Measurements on In2Ge2O7 (C2/m) find a band gap of 4.43 eV. Calculations on monoclinic In$_2$Ge$_2$O$_7$ with LDA yield a calculated bandgap of 1.49 eV.

Calculations on a neutral W vacancy in WMoN2 (space group Pmm2) (32-atom cell) with PBE yield a mean outward relaxation of the nearest neighbours around the defect of 0.072 Å and a maximum host-atom displacement of 0.099 Å.